decomposition of CO* into C* and O* over Rh(211) with a pre-existing adlayer of 9.4 CO/nm², 1.07 nm² cell / rev-vdW-DF2 (remark: not checked against measurements) / ΔE_rxn (species adsorbed separately) 1.00 eV
the reaction TiCpCl2* → TiCpCl* + Cl* on Si/Ti-terminated C54-TiSi2(131) (axes a < b < c) / rev-vdW-DF2 (remark: this method puts whole depositions too far uphill) / ΔE_rxn (species adsorbed separately) -0.24 eV
a-In-Zn-O (cation ratio In:Zn = 1:3), Zn atom (bonded to 4 O at 1.95 to 2.09 Å), defect-free, quenched sample 6 / HSE06 on r2SCAN geometries (remark: such values missed their lab check; a learned potential made the glass) / nuclear quadrupole coupling constant C_Q of ⁶⁷Zn 48.4 MHz
α-aluminium oxide, Al_i, net spin 1 μB at charge 0 and 0 μB at charge -1, in a metastable form at charge -1 / DD-r2SCAN / mass-weighted displacement ΔQ between charge states 0 and -1 2.20 amu^½ Å / largest shift in atomic position between the relaxed 0 and -1 charge states 0.25 angstrom
Zn_n cluster (n = 4) on silylated α-cristobalite SiO2(101) (OSiMe3 coverage 2.4 nm⁻², OH coverage 2.4 nm⁻²), lowest form found, unreacted with the surface / r2SCAN+rVV10 (remark: this method missed its lab check) / excess energy per atom relative to the bulk metal 1.24 eV / per-atom atomization energy of the supported cluster, to free atoms and the bare surface 0.45 eV / energy to split into supported clusters of 2 and 2 atoms 0.84 eV
a-In-Zn-O (cation ratio In:Zn = 1:1), O atom (neighbours Zn at 1.99 Å (which has 4 O), In at 2.13 Å (5 O), In at 2.14 Å (5 O), In at 2.15 Å (5 O); 2.81 Å from the defect) at an O vacancy (charge +2; the missing O was bonded to 3 In and 1 Zn; nearest metals In at 2.0 Å, Zn at 2.2 Å, In at 2.4 Å, In at 2.5 Å and In at 3.5 Å), 1 eV broadening, energy scale calibrated to ZnO's measured peak / r2SCAN with half a core hole (remark: such values missed their lab check; a learned potential made the glass) / O K-edge absorption onset at a cross section of 0.25 Mb 531.97 eV / O K-edge XAS centroid (528–548 eV) 538.35 eV / oxygen K-edge absorption peak energy (1st of 2 peaks) 533.6 eV / O K-edge NEXAFS peak energy (2nd peak out of 2) 536.2 eV
CH2CHCC* on Al-terminated Ni2Al3(10-11) / rev-vdW-DF2 (remark: this method missed its lab check) / E_f (vs. CH4(g), H2(g)) 4.10 eV
amorphous Ga-Zn oxide (Ga:Zn = 5:1), O atom (bonded to 2 Ga and 1 Zn; 2.80 Å from the defect) (the higher in coupling of 2 such) at interstitial H (charge -1; as H on metal; nearest metals Zn at 1.6 Å, Ga at 1.8 Å, Ga at 2.7 Å, Ga at 2.8 Å and Ga at 2.8 Å) / r²SCAN (remark: such values missed their lab check; a learned potential made the glass; usually not the lowest form at this charge) / ¹⁷O C_Q 5.27 MHz / ηQ 0.77
CoSi2 in Fm-3m, cleavage through a sheet of As on Si sites in the (111) plane, fluorite-type structure, 2.05 As per nm² or 1 per 4 primitive cells of the plane, neutral cell, cut between atomic planes 1.53 Å apart, with Si outermost on both sides, with As on the relaxed surface after cleaving / r²SCAN / workfunction (of the face with As) 5.1 eV
rearranged form of bare β-Ga2O3(010), recoil ejection of O from the surface, kick 50° from the outward normal at a random open azimuth to the O atom, which has 2 O-Ga bonds to the surface and is outermost, 1.37 nm² cell at 0 K / RPBE on r2SCAN geometries (remark: not checked against measurements) / vertical dissociation energy for removing a neutral oxygen atom at fixed geometry 5.84 eV
Re atom occupying an Mo site in amorphous Mo2C, mean over sites / r²SCAN (remark: not checked against measurements; a learned potential made the glass; sites were chosen for an easy hop of the host's atom) / vacancy binding energy, Eb, with a neighbouring Mo vacancy (positive if attractive) 0.04 eV / barrier to jump into a neighbouring Mo vacancy 1.22 eV / activation energy of the vacancy hop relative to that of Mo itself (difference in barriers minus vacancy binding) 0.31 eV
SiO2 film on the Si(110) substrate, Si dangling bond (backed by two O and one Si) with added F (charge 0; 1.7 Å into the amorphous SiO2 from the interface; nearest its centre are F at 0.8 Å, Si at 0.8 Å and O at 2.0 Å) in a stack / PBEsol on HSE06 geometries (remark: atoms' shifts narrowly missed their lab check; one small model of the interface) / initial-state O 1s BE with the defect minus that without it, for one atom 4.2 Å from the defect center 0.05 eV / initial-state O 1s BE with the defect minus that without it, for one atom 4.3 Å from the defect center -0.04 eV / initial-state O 1s BE with the defect minus that without it, for one atom 4.4 Å from the defect center 0.03 eV / initial-state Si 2p BE with the defect minus that without it, for one atom 4.4 Å from the defect center -0.03 eV
bare Ta(110), ordered monolayer of the phosphonic acid C11H26NO3P (R-PO(OH)2 → RPO3H* + ½ H2, R = 11-aminoundecyl), 5.21 molecules per nm², 2 per cell / optB88-vdW on rev-vdW-DF2 geometries (remark: not checked against measurements; noisy by about 0.05 eV) / WF of the uncoated surface 4.99 eV
dissociation of adsorbed W(CH3)6 into adsorbed W(CH3)5 and CH3 on the Si-terminated (112) surface of tetragonal WSi2 carrying 7.2 H atoms per nm², 1.24 nm² cell / harmonic transition-state theory on RPBE//rev-vdW-DF2 (remark: may be too fast, as any rise to the separated fragments isn't counted; the reactant is unbound in this method, so this means little) / log10 kf(200 °C) in s⁻¹ 7.6 / log10 kf(300 °C) in s⁻¹ 8.6 / log10 kf(400 °C) in s⁻¹ 9.3
SiO2/4H-SiC stack with (0001) and (000-1) interfaces, Si atom (bonded to 3 C at 2.13 to 2.18 Å and 3 Si at 2.49 to 2.56 Å; 1.2 Å from the defect's centre; 3.4 Å into the 4H-SiC from the interface at the Si face (0001) of 4H-SiC) at a C vacancy (charge -2; 3.8 Å into the 4H-SiC from the interface at the Si face (0001) of 4H-SiC) in a stack / r2SCAN ΔSCF on HSE06 geometries (remark: atoms' shifts narrowly missed their lab check; one small model of the interface; the frozen core made Si's shifts 12% too large in test molecules) / EB(Si 2p, with defect) − EB(Si 2p, same atom without defect) -1.45 eV
(Sr, Si)-codoped w-GaN with Sr on 25% and Si on 25% of cation sites, stress-free, one quasi-random Ga24Sr12Si12N48 cell / LDA (remark: the same calculation in r2SCAN+rVV10 missed its lab check) / ε∞ (E ⊥ c) 6.01 / high-frequency relative permittivity ε∞ along c 6.04
a-Ga-Zn-O (cation ratio Ga:Zn = 1:5), Zn atom (bonded to 4 O; 3.79 Å from the defect) at an O vacancy (charge 0; the missing O was bonded to 1 Ga and 2 Zn; nearest metals Zn at 1.6 Å, Zn at 1.6 Å, Ga at 1.6 Å, Zn at 3.2 Å and Zn at 3.4 Å) / r²SCAN (remark: such values missed their lab check; a learned potential made the glass) / nuclear quadrupole coupling constant C_Q of ⁶⁷Zn -15.7 MHz / ηQ 0.17
a-InGaZnO (In:Ga:Zn = 3:2:1), Zn atom (neighbours O at 1.87, 1.89 and 2.01 Å; nearest metal Zn at 3.18 Å; 2.47 Å from the defect) at an O vacancy (charge +2; the missing O was bonded to 1 In, 1 Ga and 2 Zn; nearest metals Ga at 2.3 Å, Zn at 2.3 Å, Zn at 2.5 Å, In at 2.6 Å and Zn at 3.1 Å) / r²SCAN (remark: such values missed their lab check; a learned potential made the glass) / nuclear quadrupole coupling constant C_Q of ⁶⁷Zn 49.5 MHz / ηQ 0.49
gaseous MoH(CO)4, name: tetracarbonylhydridomolybdenum / binary-encounter-Bethe (BEB) theory on G0W0 levels//ωB97X-D3(BJ) (remark: not checked against measurements) / maximum total EI cross section 18.7 Å² / electron kinetic energy at the ionisation cross-section peak (E_peak) 84 eV
one cadmium atom on an unsupported 1T-ZrS2 monolayer with two sulfur vacancies, one on each side, at the closest possible distance, where it lands / r2SCAN+rVV10 (remark: the spin state depends on the k-mesh) / Hirshfeld spin moment of Cd 0.07 Bohr magnetons / total spin magnetic moment 0.0 Bohr magnetons
gaseous InH(OH), name: hydrido(hydroxo)indium / G0W0@ωB97X-D3(BJ)//ωB97X-D3(BJ) (remark: not checked against measurements) / binding energy of the occupied level numbered 1 from the HOMO, degenerate sets counted once 8.1 eV / binding energy of the occupied level numbered 2 from the HOMO, degenerate sets counted once 10.8 eV / binding energy of the occupied level numbered 3 from the HOMO, degenerate sets counted once 10.9 eV / binding energy of the occupied level numbered 4 from the HOMO, degenerate sets counted once 11.6 eV / binding energy of the occupied level numbered 5 from the HOMO, degenerate sets counted once 12.5 eV / binding energy of the occupied level numbered 6 from the HOMO, degenerate sets counted once 13.3 eV
boron nitride in F-43m, Be_B, charge -1 / r²SCAN / N Bader charge (mean of 3 atoms, 1.6 Å from defect centre) -2.25 e / QTAIM charge of a single N atom 1.7 Å away from the defect centre -2.25 e / B Bader charge (mean of 11 atoms, 2.5 Å from defect centre) 2.20 e
As substituting for Si at the Σ3 (111)[1-10] symmetric tilt grain boundary in diamond-cubic Si, charge +1, one solute atom per 1.16 nm² / DD-PBE0 (remark: not checked against measurements; no finite-size charge correction) / solute segregation energy to the lowest-energy site from a substitutional site in bulk Si (negative if bound) -0.02 eV
amorphous-phase As2Se3, one CO molecule, at one cell's lowest site, centred 2.7 Å from the nearest atom of the undisturbed glass, closest contact C to As 2.76 Å, at rest / r2SCAN+rVV10 (remark: a learned potential made the glass) / total Bader charge of the molecule -0.10 e / molecular bond distance d_mol 1.143 angstrom / maximum host-atom displacement 0.67 angstrom / glass-network distortion energy ΔE_dist 0.10 eV